DFT results

When Ho2S3 in Immm is calculated with r²SCAN+rVV10, the density is 5.59 g/cc and the formation energy with respect to competing phases is 21 meV per atom. In experiments on Ho2S3 (δ, P21/m), the density is 6.06 g/cm³.